compound & space group & functional & remark & result \\
\hline
CuAgCd2Ga2Se6 & P1 & LDA & - & cell volume per atom 24 Å^3/atom \\
Zr7In & Fm-3m & PET-MAD-S 1.6 (machine-learned potential) & - & elastic constant C11 72.12 GPa; elastic constant C12 74.35 GPa; elastic constant C44 38.49 GPa \\
BeZn3S3Se & R3m & TASK & - & conduction-band effective mass 0.26 m0 \\
BaSr3Li3AgAs4 & Cm & PBEsol & doubtful & εs 25 \\